polar orthorhombic (Pca21) ZrO$_2$ with In on 6.25% of the cation sites and compensating vacancies on 1.56% of the O sites ((001) film, equibiaxial strain 0%, one SQS realization, cell contents Zr$_{30}$In$_2$O$_{63}$) was studied in r2SCAN+rVV10, where its Z*(In), mean equals 3.66 e, its Z*(Zr), mean equals 5.34 e and its Z*(O), mean equals -2.66 e.